Calculated properties

[r2SCAN] Ga3AuBa2 in Fmmm: reflectance at 450 nm = 36 %, reflectance at 550 nm = 50 %, reflectance at 633 nm = 56 %, reflectance at 650 nm = 56 %
[r2SCAN] GaYGe in P3m1: reflectance at 450 nm = 49 %, reflectance at 550 nm = 47 %, reflectance at 633 nm = 49 %, reflectance at 650 nm = 49 %